Computed values

compound & case & functional & remark & transition level above valence band of amorphous In2O3 (+4/+3) [eV] \\
\hline
N on O's site with added F near the interface of amorphous HfO2 on amorphous In2O3 & 2.3 Å into the amorphous In2O3 from interface 1 & r²SCAN & one site in one model; the glass itself may hold the carrier; includes a wider rearrangement of the stack; the same calculation in HSE06 missed its lab check & 0.88 \\